Simulation summary

PBEsol gives rhombohedral PbC (R3̄m) a density of states within about 0.2 eV of the Fermi level of 0.344 states/eV per atom and a mean Fermi velocity of 7.651 10⁵ m/s.
LDA predicts that orthorhombic ZrTi₃Si₄ (Pmmm) has a density of states within about 0.2 eV of the Fermi level of 0.556 states/eV per atom.
PBEsol predicts that TiSi2-type TiGe₂ (shear strain of +3% between the [001] and [010] directions) has a density of states within about 0.2 eV of the Fermi level of 0.357 states/eV per atom, an energy relative to the unstrained cell of 2.771 meV/atom and a shear stress of 1.911 GPa.
revTPSS predicts that Ta3NbC4 (Pmmm) (remark: doubtful) has a density of states within about 0.2 eV of the Fermi level of 0.310 states/eV per atom.
r2SCAN gives MnP-type NiSi (shear strain of +4.5% between the [010] and [100] directions) a density of states within about 0.2 eV of the Fermi level of 0.243 states/eV per atom.
LDA gives trigonal Zn₃SiSe (P3m1) a density of states within about 0.2 eV of the Fermi level of 0.199 states/eV per atom.
PBE+D3(BJ) predicts that TiSnS4 (P2/m) (on the lattice of ZrSnS4) has a density of states within about 0.2 eV of the Fermi level of 0.179 states/eV per atom.
AM05 gives orthorhombic Ni₂AgCuAl₂ (Amm2) ((001)-plane biaxial strain: +2.4%) a density of states within about 0.2 eV of the Fermi level of 0.397 states/eV per atom, an energy relative to the unstrained cell of 15.26 meV/atom and a mean in-plane stress, positive in tension of 6.169 GPa.
PBE predicts that orthorhombic ScTaIn₂As₂ (F222) ((001)-plane biaxial strain: +2.25%) has a density of states within about 0.2 eV of the Fermi level of 0.493 states/eV per atom.
r2SCAN predicts that monoclinic Si₄GeSn₃ (Cm) ((001)-plane biaxial strain: +1.2%) has a density of states within about 0.2 eV of the Fermi level of 0.015 states/eV per atom, an energy relative to the unstrained cell of 2.675 meV/atom and a mean in-plane stress, positive in tension of 1.371 GPa.
LDA predicts that tetragonal Fe₂CoNi (P4/mmm) has a density of states within about 0.2 eV of the Fermi level of 1.599 states/eV per atom, a mean Fermi velocity of 2.110 10⁵ m/s, a spin polarisation near the Fermi level of 36.50 % and a largest spin moment on one atom of 1.735 μB.
LDA predicts that rhombohedral LiAlPCl (R3m) (constrained to the LiAlPBr lattice) has a density of states within about 0.2 eV of the Fermi level of 0.440 states/eV per atom and a mean Fermi velocity of 2.239 10⁵ m/s.